First-principles data

H₂S adsorbed on a bare NiAl(110) slab, adsorbed without dissociation, 1.08/nm² by RPBE (remark: the same calculation in r2SCAN+rVV10 missed its lab check) => adsorbate binding energy Eb (more negative = stronger binding) 0.02 eV
t-HfO₂:Al (P42/nmc) with 6.25% Al on the cation sublattice and 1.56% charge-compensating V_O on the O sublattice, epitaxially strained to the (001) plane of the polar phase at 0% biaxial strain, in its own lowest-energy orientation, single Hf₃₀Al₂O₆₃ SQS by r²SCAN+rVV10 (remark: the tetragonal cell is distorted, and is tetragonal only on average) => volume/cation 32.97 Å^3, mean in-plane stress (tensile positive) -0.2 GPa
amorphous In-Ga-Zn oxide (In:Ga:Zn = 1:3:6), O atom (neighbours Ga at 1.90 Å (which has 3 O), Zn at 2.00 Å (4 O), Zn at 2.04 Å (5 O), Zn at 2.04 Å (4 O); 2.76 Å from the defect) at an O vacancy (charge +1; the missing O was bonded to 1 Ga and 3 Zn; nearest metals Ga at 1.6 Å, Zn at 2.0 Å, Zn at 2.0 Å, Zn at 2.6 Å and Zn at 3.5 Å) by r2SCAN meta-GGA (remark: a learned potential made the glass; this form is never the stable one in HSE06) => integrated s spin density within the atom's PAW sphere 0.005 electrons, spin-up minus spin-down p occupancy of the atom's PAW sphere 0.046 electrons
lone Mo atom adsorbed on Co(0001) with both in-plane lattice constants expanded by 1.5% by RPBE (remark: functionals disagree on its spin) => distance to the closest Co atom at the energetically most favorable site 2.23 Å, zad − z_top(clean) at the lowest-energy site 1.61 Å, Bader charge at the lowest-energy site 0.36 e, Hirshfeld spin moment (absolute value) of the adsorbed atom at its global-minimum adsorption site 0.99 μ_B, energy in the hcp hollow less that in the fcc hollow -0.300 eV
clean Rh(111) surface, N atom (bonded to H and 2 C, and to Rh of the surface) of intact adsorbed pyrrole, surface coverage 1.01 nm⁻² by r²SCAN on r²SCAN+rVV10 geometries => ground-state Bader charge of N -1.16 e, final-state Bader charge of N, including the core-hole charge -1.19 e, number of electrons gained by the adsorbate on core-hole formation from Bader analysis, which overestimates the charge transfer 0.75
O₂ adsorbate on a Sc/Si-terminated ScSi(010) slab (bulk axes c < a < b) by detailed balance with unit sticking on rev-vdW-DF2 (remark: this method missed its lab check on binding energies; the program warned about an electronic state) => log10 k_des (s⁻¹) at 200 °C -26.0, log10 k_des (s⁻¹) at 300 °C -18.7, log10 k_des (s⁻¹) at 400 °C -13.5
polar o-HfO₂ with 6.25% of the cations replaced by Nd and 1.56% of the O sites left vacant as compensation, (001) layer strained biaxially by +2%, random alloy modelled by a single Hf₃₀Nd₂O₆₃ SQS, no domain walls, long axis as 1 and polarization direction as 3, fluorite taken as the nonpolar reference by r²SCAN+rVV10 (remark: not checked against measurements) => stiffness coefficient C11 241 GPa, stiffness coefficient C22 356 GPa, stiffness coefficient C33 344 GPa, stiffness coefficient C23 106 GPa, stiffness coefficient C13 68 GPa, stiffness coefficient C12 75 GPa
non-crystalline Si₃N₄ with 4.3 surface NH₂ and 4.3 surface NH per square nanometer, reaction N-H* + HfCpCl3 → N-Hf(C5H5)Cl2* + HCl (HfCpCl3 = trichloro(cyclopentadienyl)hafnium) at a full inhibitor layer of acetic acid (bound by AcOH + NH2* → C2H3O2* + NH3; 4.3 per nm²), supercell area 1.16 nm², p_gas = 10 Pa by transition-state theory on ωB97M-V//r²SCAN+rVV10 (remark: not checked against measurements; its edge-sharing tetrahedra may be unusually reactive; one patch of a glass that a learned potential made; the slab has a lower form; with estimated vibrations) => log10(net TOF / s⁻¹) at 150 °C, without competing reactions -11.2, log10(net TOF / s⁻¹) at 250 °C, without competing reactions -9.8, log10(net TOF / s⁻¹) at 350 °C, without competing reactions -8.8
(101)-oriented alpha-cristobalite SiO₂ with 4.9 Q3 Si-OH surface sites per nm², band of the O-H stretch of OH bonded to Si (2 modes per cell) at the reacting site before the step O-H* + SiH3(NiPr2) → O-SiH3* + HNiPr2, 1.6 nm² supercell by rev-vdW-DF2 (remark: such values missed their lab check in r2SCAN+rVV10) => harmonic freq. (intensity-weighted avg.) 3622 cm-1
amorphous InGaZnO4 (cooled at 270 K/ps), Zn atom (bonded to 3 O; to 4 O without the defect; 2.39 Å from the defect) at an O vacancy holding one H (charge +1; as H on metal; the missing O was bonded to 1 In, 1 Ga and 2 Zn; nearest metals Ga at 1.9 Å, Zn at 2.4 Å, Zn at 2.5 Å, In at 2.8 Å and Ga at 3.3 Å) by r2SCAN meta-GGA (remark: not checked against measurements; a learned potential made the glass; without the cell's charged background, about 0.2 eV higher per unit of positive charge; with the core hole its sign may differ) => Zn 1s BE shift (initial state only) vs. mean Zn BE of the defect-free film 1.03 eV, Zn 1s BE shift (initial state only, same atom, defective minus pristine) 0.74 eV
interstitially incorporated Sn in amorphous InGaZnO₄, defect charge +4, EF at mid-gap, mean over cells (lowest-energy site in each) by HSE06 on r²SCAN geometries (remark: not checked against measurements; a learned potential made the glass) => solution energy relative to a free tin atom -7.29 eV
hydrolytic cleavage of the gallium–oxygen bond of the Ga₂O₃ model compound Ga(OH)₂(H₂O)-OGa(OH)₂(H₂O) by H2O in an aqueous medium, hydrolysis pathway, in pure water, 3 extra water molecules treated explicitly by r²SCAN-D4/SMD//B3LYP-D4 (remark: this method missed its lab check; includes the metal's uptake of water; the metal may hold too few waters; forms with a further bridge, which can be much lower, were left out) => free energy of the pre-reaction complex with respect to the isolated reactants at 25 °C -17.0 kJ mol⁻¹, ΔG(separated reactants → TS) at 25 °C for Ga–O rupture 14.0 kJ mol⁻¹, Gibbs free energy of the product complex relative to the separated reactants at 25 °C -10.5 kJ mol⁻¹
gaseous VBr3, name: vanadium tribromide by ωB97X-D3(BJ) => shortest central atom–ligand distance d(V–Br) 2.292 Å, center-to-ligand d_max(V–Br) 2.300 Å, Br-V-Br bond angle (min.) 117 degrees, maximum Br-V-Br angle 122 degrees
AlH2(N(CH3)3) adsorbed on Al-terminated Al3Ti(110) by r²SCAN+rVV10//rev-vdW-DF2 (remark: the same calculation in rev-vdW-DF2 missed its lab check) => formation energy ΔEf with respect to solid aluminum and gaseous CH₄, NH₃ and H₂ 1.25 eV
anatase TiO₂ in I4₁/amd, tetragonal, Al substituting for Ti (AlTi), charge +1, spin 1, about Cs symmetry, nucleus: O with 3 Ti at 1.91 to 2.00 Å, 2.73 Å from the atom with the most spin, mean of 2 alike by r²SCAN on HSE06 geometries (remark: a lower, rearranged state exists; in a test radical the isotropic part was over 25% off the all-electron value) => isotropic part of the ¹⁷O hyperfine tensor -5.03 MHz, oxygen-17 anisotropic hyperfine constant b, defined by A∥ = a + 2b -3.61 MHz
an extra Cu atom in amorphous Y2O3, mean over cells' lowest sites by r2SCAN meta-GGA (remark: not checked against measurements; a learned potential made the glass; charge or spin leaves the guest in some cells) => (+1/-1) charge transition level above the VBM 3.35 eV
Co(iPr-dad)2 adsorbed on Co/Si-terminated CoSi(100), iPr-dad: 1,4-diisopropyl-1,4-diazabutadiene by rev-vdW-DF2 (remark: this method missed its lab check; an adsorbed state has a lower form, perhaps behind a barrier) => adsorption energy ΔE_ads (exothermic negative) -2.17 eV, formation energy ΔEf with respect to solid cobalt and gaseous CH₄, NH₃ and H₂ 13.86 eV
gaseous GeF(NH2)3, name: triaminofluorogermane by ωB97M-V//ωB97X-D3(BJ) => N 2p contribution to the hole orbital after ionisation without geometry relaxation 90 %, root-mean-square radius of the orbital emptied on vertical ionisation 1.4 Å
SiH3(NMe2) adsorbed on fluorinated monoclinic ZrO2(-111), with 18.0 F per nm², adsorbed without dissociation, 0.75/nm² by r²SCAN+rVV10 (remark: the surface is metastable, as it has a lower form; a bond of the surface opens) => deformation energy of the surface 1.02 eV, adsorbate preparation energy 0.37 eV, interaction energy of adsorbate and substrate frozen in their adsorbed geometries -2.19 eV, nonlocal vdW term of the adsorption energy -0.44 eV
the gas-phase dissociation Zn(SMe)2⁻ → Zn(SMe)⁻ + SMe by ωB97M-V//ωB97X-D3(BJ) (remark: not checked against measurements) => ΔE of dissociation at 0 K 2.20 eV
Ir(111)-(2×2)-O (θ = 1/4, fcc sites), C atom (bonded to 3 H and C; one of 2 alike) of intact adsorbed acetylacetone (enol), surface coverage 0.98 nm⁻² by PBEsol ΔSCF on r²SCAN+rVV10 geometries (remark: not checked against measurements; a bond of the surface opens) => core-level C 1s binding-energy shift (relative to C bonded to 3 H and C in gaseous Hacac, 1.49 Å from its heavy neighbour, after adding the adsorbate-free surface's work function) -1.25 eV
wurtzite GaN with Hf on 6.25% of the cation sites and compensating vacancies on 2.08% of the cation sites, stress-free, one quasi-random Ga44Hf3N48 cell by r2SCAN meta-GGA (remark: not checked against measurements) => lattice parameter a 3.212 Å, c-axis lattice parameter 5.200 Å
a-In–Ga–Zn–O with cation ratio In:Ga:Zn = 3:1:2, Ga atom (bonded to 5 O; 2.97 Å from the defect) at interstitial H (charge +1; as a hydroxyl; nearest metals In at 2.5 Å, Zn at 2.5 Å, Zn at 2.5 Å, Ga at 2.7 Å and Ga at 3.0 Å) by r2SCAN meta-GGA (remark: not checked against measurements; a learned potential made the glass; without the cell's charged background, about 0.2 eV higher per unit of positive charge; with the core hole its sign may differ) => Ga 1s BE shift (initial state only) vs. mean Ga BE of the defect-free film -0.10 eV, Ga 1s BE shift (initial state only, same atom, defective minus pristine) -0.02 eV
the product complex of the gas-phase ligand exchange MoO2Br2 + AlI3 → MoO2BrI + AlBrI2, singlet by r²SCAN-D4//ωB97X-D3(BJ) (remark: not checked against measurements) => relative enthalpy at 298 K (vs. separated reactants) -90.9 kJ mol⁻¹